Calculated properties

When Zn-site Mg (site 2 of 2) in Zn3Pd5Sr4 in P-6m2, no. 187 (substitution level 1/9) is calculated with PBEsol, the substitution energy is 0.3 eV.
When S-site O (site 1 of 2) in TaS2 (tantalum disulphide) in R-3m, no. 166 (substitution level 1/16) is calculated with mBEEF (remark: doubtful: it includes the strain energy of another functional's geometry), the substitution energy is -2.1 eV.